First-principles data

Crystal	Case	Theory	Remark	C_Q(¹⁷O) [MHz]
low-density amorphous InGaZnO4 (4.75 g/cm³)	O atom (bonded to 2 In and 1 Zn at 1.92 to 2.06 Å), defect-free, quenched sample 1	HSE06 on r²SCAN geometries	such values missed their lab check; a learned potential made the glass	5.19